Computed values

With r2SCANh, we obtain for Al$_{3}$GaInSb$_{5}$ [#8] (+1.6% biaxial strain in the (001) plane) a theoretical smallest direct gap of 1.293 eV.
With HSE06+D3, we obtain for ZrSe$_{2}$O$_{6}$ [#164] (+3% biaxial strain in the (0001) plane, other dimensions held) (remark: doubtful: it relaxed to a cell whose proportions differ from the given one's by over 8%) a theoretical band gap of 5.35 eV.
With r²SCAN, we obtain for TiTaFeCo [F-43m] a formation energy of -0.23 eV per atom.
With PBEsol, we obtain for Ag$_{2}$Na$_{4}$I$_{5}$Cl [#12] a hole mass (harmonic mean over directions) of 0.654 m_e.
Calculations on Cu$_{2}$MgGeTe$_{4}$ [#38] with SevenNet-l3i5 (machine-learned potential) yield a shear modulus (Hill average) of 12.83 GPa, a Young's modulus (Hill average) of 34.94 GPa, a Poisson's ratio (Hill average) of 0.362, a longitudinal speed of sound in a polycrystal of 3.399 km/s, a transverse speed of sound in a polycrystal of 1.580 km/s and an elastic Debye temperature of 171.1 K.
Calculations on SnSb3 [I4/mmm] with PBEsol yield a theoretical band gap of 0.00 eV.
With r²SCAN, we obtain for HfTi3Si4 [Pmmm] (-1% uniaxial strain along [100]) a longest distance from Si to its first shell of neighbours of 2.931 Å and a mean transverse strain of 0.366 %.
Calculations on MoTeSe [#31] with r²SCAN yield a formation energy of -0.25 eV per atom.
With r²SCAN, we obtain for VZrHf$_{2}$O$_{8}$ [#111] a formation energy of -3.53 eV per atom.
Calculations on RuCo5 [P-62m] with r2SCAN+rVV10 (remark: doubtful) yield a formation energy of 0.10 eV per atom.
With PET-MAD-S 1.6 (machine-learned potential), we obtain for PdSnTeSe3 [P21] a volume of 27.4 Å³ per atom.
With HSE06, we obtain for Au$_{3}$Pt$_{3}$Mn$_{2}$ [#47] a lowest optical phonon at the zone centre (negative if imaginary) of 69.97 cm⁻¹.
With r2SCAN+D3(BJ), we obtain for skippenite (Bi2Se2Te) [R-3m] (+3% biaxial strain in the (11-20) plane) a mean electron effective mass of 0.16 electron masses.
Calculations on C$_{14}$H$_{14}$N$_{4}$O$_{4}$ [#2] with HSE06+D3(BJ) yield a theoretical smallest direct gap of 3.181 eV.
With PBEsol, we obtain for InNiCo$_{2}$ [#123] (remark: without LO-TO splitting) a highest zone-center phonon frequency of 261 cm⁻¹.
Calculations on fcc tantalum metal with r²SCAN (remark: doubtful: the cell is unstable against strain in DFT) yield an elastic constant C11 of 134.4 GPa, an elastic constant C12 of 232.3 GPa and an elastic constant C44 of 83.10 GPa.